epsilon-FeSi (space group P2₁3), Cu at the Fe position (CuFe), sublattice concentration 1/16 by WC (remark: doubtful: it includes the strain energy of another functional's geometry) → ΔE_sub 1.16 eV
La₃ZnO₆ (space group Cmc2₁), Ga at the Zn position (GaZn), sublattice concentration 1/4 by PBEsol → ΔE_sub -3.00 eV
Hf2TaS5Te (space group P1), N substituting for S (site 2 of 5), 1 in 20 by r2SCAN+rVV10 (remark: doubtful: it includes the strain energy of another functional's geometry) → ΔE_sub 0.29 eV
BaMg₆Sn₂ (space group P4/mmm), Li at the Mg position (LiMg) (14-fold site), sublattice concentration 1/24 by PBEsol → ΔE_sub -0.22 eV
PtPd₉Au₂ (space group P4/mmm), In at the Pd position (InPd) (site 2 of 4), sublattice concentration 1/18 by HSE06 (remark: doubtful: the cells may differ in a second way, such as a distortion that only some of them made, so their differences needn't come from the stated change) → ΔE_sub -2.38 eV
La2YNi2B2N3 (space group I4/mmm), C substituting for N (next to 1 B), 1 in 15 by PBEsol → ΔE_sub 2.69 eV
TiAgZn₆ (space group P4/mmm), Au at the Zn position (AuZn) (next to 2 Ag, 2 Ti and 8 Zn), sublattice concentration 1/24 by PET-OMat-S (machine-learned potential) → ΔE_sub -0.46 eV
Ba2CdPoO6 (space group Fm-3m), Cl substituting for O, 1 in 24 by LDA (remark: doubtful: it includes the strain energy of another functional's geometry) → ΔE_sub 1.64 eV
Lu4Zr3O12 (space group P-1), V substituting for Zr (site 2 of 2), 1 in 6 by PBEsol → ΔE_sub 4.03 eV
PtCu₃ (space group Pm3̄m), Y at the Pt position (YPt), sublattice concentration 1/8 by PBEsol → ΔE_sub 0.68 eV
Ba₃Sn₂O₇ (space group I4/mmm), vanadium at the Sn position, sublattice concentration 1/4 by AM05 (remark: doubtful: it includes the strain energy of another functional's geometry) → ΔE_sub -2.47 eV
2H-YCuO2 (space group P63/mmc), Hg substituting for Cu, 1 in 8 by PBEsol → ΔE_sub 1.82 eV
Zr₂TaSe₆ (space group P1̄), As at the Se position (AsSe) (next to 2 Ta and 1 Zr), sublattice concentration 1/24 by r2SCAN+D3(BJ) → ΔE_sub 1.24 eV
Zn₂SiO₄-II, Ca at the Zn position (CaZn), sublattice concentration 1/8 by r²SCAN → ΔE_sub -3.17 eV
GeSe₂ (space group I4̄2d), Mo at the Ge position (MoGe), sublattice concentration 1/10 by HSE06 → ΔE_sub 0.87 eV
Ru2ZnO6 (space group P42/mnm), Ir substituting for Ru, 1 in 8 by r2SCAN+SOC → ΔE_sub 0.57 eV
Ca5Ge3 (space group I4/mcm), As substituting for Ge (9-fold site), 1 in 12 by r²SCAN → ΔE_sub -1.33 eV
NbVFe2 (space group P4/mmm), W substituting for V, 1 in 8 by SevenNet-l3i5 (machine-learned potential) (remark: doubtful: it relaxed to a cell whose proportions differ from the given one's by over 8%) → ΔE_sub 0.78 eV
A15 Cr₃Si, Nb at the Cr position (NbCr), sublattice concentration 1/24 by LDA (remark: doubtful: it includes the strain energy of another functional's geometry) → ΔE_sub 0.75 eV
InTeS (space group Cmcm), Sb at the Te position (SbTe), sublattice concentration 1/12 by WC (remark: doubtful: it includes the strain energy of another functional's geometry) → ΔE_sub 0.34 eV
Ba₂GaSn₆ (space group Fm3̄m), Ge at the Ga position (GeGa), sublattice concentration 1/4 by r²SCAN → ΔE_sub 0.42 eV
Ca₃ScAu₄ (space group P4/mmm), Ga at the Au position (GaAu) (14-fold site), sublattice concentration 1/16 by SG4 (remark: doubtful: it includes the strain energy of another functional's geometry) → ΔE_sub 0.55 eV
CaRuZn (space group C2/m), Mg substituting for Ca, 1 in 12 by r2SCAN+SOC (remark: doubtful: it includes the strain energy of another functional's geometry) → ΔE_sub 0.17 eV
ScZn₂ (space group P6₃/mmc), In at the Zn position (InZn) (6-fold site), sublattice concentration 1/24 by r²SCAN → ΔE_sub 0.08 eV